{"compound": "GaAs", "space_group": "R-3m", "system": "(0001) surface, 6.7 Å film", "expt.": "bulk GaAs (phase not stated): band gap = 1.42 eV (crystalline material)", "method": "PBE0@PBE", "calculated band gap [eV]": 2.1}
{"compound": "Pd", "system": "(111) film, about 11 Å thick, with Au for the outermost Pd", "method": "DFT-PBEsol", "calculated band gap [eV]": 0.0}
{"compound": "Zn2Cd2SiGeS8", "space_group": "C2/m", "method": "DFT-PBE", "remark": "doubtful: the gap is so narrow that the bands may be crossed or inverted", "calculated band gap [eV]": 0.1}
{"compound": "SiS2-type beryllium bromide", "method": "r2SCAN+D3(BJ)", "calculated band gap [eV]": 5.9}
{"compound": "MgSc2GeO6", "space_group": "P21/c", "method": "DFT-r2SCAN", "calculated band gap [eV]": 5.0}
{"compound": "silicon phosphide (SiP)", "system": "freestanding sheet", "method": "DFT-PBEsol", "calculated band gap [eV]": 1.6}
{"compound": "ordered ZnSe0.5Te0.5", "space_group": "P3m1", "system": "(11-20) facet, 8.4 Å film", "expt.": "bulk ZnSe0.5Te0.5 (alloy, F-43m): band gap = 2.12 eV", "method": "HSE06@PBE", "calculated band gap [eV]": 2.6}
{"compound": "silver tantalate (AgTaO3)", "space_group": "R-3c", "system": "(11-20) facet, 5.5 Å film", "method": "PBE0@PBE", "calculated band gap [eV]": 4.5}
{"compound": "Al5GaN6", "space_group": "P31m", "system": "(10-10) surface, 9.4 Å film", "method": "DFT (LDA)", "calculated band gap [eV]": 2.9}
{"compound": "Mo3W2Nb", "space_group": "C2/m", "method": "r2SCAN+SOC", "calculated band gap [eV]": 0.0}
{"compound": "cadmium telluride (CdTe)", "system": "(110) surface slab, about 9 Å thick, with S for the outermost Te", "method": "HSE06@PBE", "calculated band gap [eV]": 1.6}
{"compound": "RbCsGeF6", "space_group": "F-43m", "method": "HSE06@PBE", "calculated band gap [eV]": 8.2}
{"compound": "InAlSc4N6", "space_group": "C2/m", "system": "(010) facet, 14.0 Å film", "method": "HSEsol", "calculated band gap [eV]": 1.6}
{"compound": "galena (PbS)", "space_group": "Fm-3m", "expt.": "band gap = 0.41 eV (bulk)", "method": "GW (G₀W₀@PBE)", "calculated band gap [eV]": 0.8}
{"compound": "GeZrO4", "space_group": "Cmmm", "system": "(010) facet, 13.4 Å film", "method": "DFT-r2SCAN", "calculated band gap [eV]": 1.8}
{"compound": "WGeSi", "system": "(001) surface slab, about 12 Å thick ({101} on the underlying tetragonal axes), with Ti for the outermost Ge", "method": "DFT-PBE", "calculated band gap [eV]": 0.0}